Computed values

| Compound | Case | Theory | Remark | Log10 of the high-pressure rate constant in s⁻¹ (200 °C) | Log10 of the high-pressure rate constant in s⁻¹ (300 °C) | Log10 of the high-pressure rate constant in s⁻¹ (400 °C) |
|---|---|---|---|---|---|---|
| the gas-phase reaction BH2(CF3) → BH + CHF3 | - | transition-state theory on PBE0-D3(BJ) | not checked against measurements | -30.5 | -22.8 | -17.4 |
| gas-phase reaction SiH3(NiPr2) → SiH4 + iPrN=CMe2 | - | transition-state theory on ωB97M-V//PBE0-D3(BJ) | not checked against measurements | -19.7 | -13.9 | -9.9 |
| the gas-phase reaction MoHBr4 → MoBr3 + HBr | - | transition-state theory on ωB97M(2)//PBE0-D3(BJ) | not checked against measurements; the products need a change of spin | 1.8 | 4.0 | 5.5 |
| gas-phase reaction SiCl3(NMe2) → SiHCl3 + MeN=CH2 | - | transition-state theory on ωB97M-V//PBE0-D3(BJ) | not checked against measurements | -22.4 | -16.2 | -11.8 |
| the gas-phase reaction PH2(NHtBu) → PH2(NH2) + Me2C=CH2 | - | transition-state theory on r2SCAN-D4//PBE0-D3(BJ) | not checked against measurements | -15.0 | -9.9 | -6.3 |
| gas-phase reaction SiH3(CH2Ph) → SiH2 + toluene | - | transition-state theory on r2SCAN-D4//PBE0-D3(BJ) | not checked against measurements | -15.8 | -10.6 | -6.9 |
| gas-phase reaction In(NEtMe) → InH + MeN=CHMe | - | transition-state theory on r2SCAN-D4//PBE0-D3(BJ) | not checked against measurements; the saddle lies below the separated products | 1.5 | 3.6 | 5.2 |
| gas-phase reaction RuHF2 → RuF + HF | - | transition-state theory on CCSD(T)//PBE0-D3(BJ) | not checked against measurements; the saddle lies below the separated products; spin-orbit coupling is treated only roughly | -5.5 | -1.7 | 0.9 |
| the gas-phase reaction La(OtBu)3 → La(OH)(OtBu)2 + Me2C=CH2 | - | transition-state theory on PBE0-D3(BJ) | not checked against measurements | -16.2 | -10.9 | -7.3 |
| gas-phase reaction GaH2Et → GaH + C2H6 | - | transition-state theory on CCSD(T)//PBE0-D3(BJ) | not checked against measurements | -11.9 | -7.6 | -4.5 |
| the gas-phase reaction Ge(NiPr2)4 → GeH(NiPr2)3 + iPrN=CMe2 | - | transition-state theory on ωB97M(2)//PBE0-D3(BJ) | not checked against measurements | -16.7 | -11.4 | -7.7 |
| the gas-phase reaction V(NHMe)4 → VH(NHMe)3 + HN=CH2 | - | transition-state theory on CCSD(T)//PBE0-D3(BJ) | not checked against measurements; the saddle lies below the separated products | -6.5 | -2.9 | -0.5 |
| gas-phase reaction GeMe3(NiPr2) → GeMe3(NHiPr) + propene | - | transition-state theory on r2SCAN-D4//PBE0-D3(BJ) | not checked against measurements | -15.1 | -10.1 | -6.6 |
| the gas-phase reaction PtHMe(cod) → Pt(cod) + CH4 | cod: 1,5-cyclooctadiene | transition-state theory on r2SCAN-D4//PBE0-D3(BJ) | not checked against measurements; the saddle lies below the separated products | -2.4 | 1.1 | 3.4 |
| gas-phase reaction Ga(tBu)3 → GaH(tBu)2 + Me2C=CH2 | - | transition-state theory on CCSD(T)//PBE0-D3(BJ) | not checked against measurements | -2.7 | 0.1 | 2.1 |
| gas-phase reaction Ca(OiPr)2 → Ca(OH)(OiPr) + propene | - | transition-state theory on CCSD(T)//PBE0-D3(BJ) | not checked against measurements | -16.6 | -11.4 | -7.7 |
| gas-phase reaction InMe2(NEtMe) → InMe2(NHMe) + C2H4 | - | transition-state theory on CCSD(T)//PBE0-D3(BJ) | not checked against measurements | -15.9 | -10.8 | -7.2 |
| the gas-phase reaction Si(nPr)4 → SiH(nPr)3 + propene | - | transition-state theory on r2SCAN-D4//PBE0-D3(BJ) | not checked against measurements | -23.1 | -16.7 | -12.1 |
| the gas-phase reaction SiH3(NEt2) → SiH3(NHEt) + C2H4 | - | transition-state theory on CCSD(T)//PBE0-D3(BJ) | not checked against measurements | -18.8 | -13.1 | -9.2 |
| gas-phase reaction CoHCl → Co + HCl | - | transition-state theory on ωB97M-V//PBE0-D3(BJ) | not checked against measurements | -11.2 | -6.9 | -3.9 |
| gas-phase reaction BH2(NHMe) → BH3 + HN=CH2 | - | transition-state theory on ωB97M-V//PBE0-D3(BJ) | not checked against measurements; the saddle lies below the separated products | -13.1 | -8.5 | -5.2 |
| gas-phase reaction Nb(NtBu)(OiPr)3 → Nb(NtBu)(OH)(OiPr)2 + propene | - | transition-state theory on r2SCAN-D4//PBE0-D3(BJ) | not checked against measurements | -12.6 | -7.9 | -4.6 |
| gas-phase reaction SnH3(vinyl) → SnH2 + C2H4 | - | transition-state theory on ωB97M-V//PBE0-D3(BJ) | not checked against measurements | -12.9 | -8.3 | -5.0 |
| gas-phase reaction GeH3(OSiMe3) → GeH2 + SiMe3(OH) | - | transition-state theory on CCSD(T)//PBE0-D3(BJ) | not checked against measurements | -14.2 | -9.4 | -6.0 |
| gas-phase reaction Zr(NEt2)(OMe)3 → Zr(NHEt)(OMe)3 + C2H4 | - | transition-state theory on ωB97M-V//PBE0-D3(BJ) | not checked against measurements | -17.2 | -11.8 | -8.0 |
| gas-phase reaction ZrCp2(OtBu)2 → ZrCp2(OH)(OtBu) + Me2C=CH2 | - | transition-state theory on r2SCAN-D4//PBE0-D3(BJ) | not checked against measurements | -12.1 | -7.6 | -4.5 |
| gas-phase reaction Al(vinyl)Cl2 → AlHCl2 + C2H2 | - | transition-state theory on PBE0-D3(BJ) | not checked against measurements; the saddle lies below the separated products | -10.3 | -6.1 | -3.2 |
| the gas-phase reaction BiH2(NiPr2) → BiH2(NHiPr) + propene | - | transition-state theory on r2SCAN-D4//PBE0-D3(BJ) | not checked against measurements | -12.2 | -7.6 | -4.4 |
| gas-phase reaction GaH2(NEtMe) → GaH3 + MeN=CHMe | - | transition-state theory on CCSD(T)//PBE0-D3(BJ) | not checked against measurements | -3.6 | -0.7 | 1.4 |
| the gas-phase reaction AsH2(SH) → AsH + H2S | - | transition-state theory on PBE0-D3(BJ) | not checked against measurements; the products need a change of spin | -8.2 | -4.4 | -1.7 |
| gas-phase reaction AlH2(tBu) → AlH + isobutane | - | transition-state theory on ωB97M(2)//PBE0-D3(BJ) | not checked against measurements | -14.2 | -9.5 | -6.1 |
| gas-phase reaction Zn(NHtBu)2 → Zn(NH2)(NHtBu) + Me2C=CH2 | - | transition-state theory on r2SCAN-D4//PBE0-D3(BJ) | not checked against measurements | -14.9 | -9.9 | -6.4 |